DFT results

Formula	System	Method	Remark	A(¹¹B) principal value (smallest in magnitude) [MHz]	Intermediate-magnitude principal value of A(¹¹B) [MHz]	Boron-11 HFC principal value (largest in magnitude) [MHz]	Core contribution to A_iso(¹¹B) [MHz]
c-BN	manganese incorporated on the boron sublattice, charge -1, spin 5/2, about Td symmetry, nucleus: B with 4 N at 1.56 to 1.57 Å, 3.61 Å from the atom with the most spin, mean of 6 alike	DFT-HSE06	in a test radical the isotropic part was over 25% off the all-electron value	-0.58	-0.59	1.03	0.00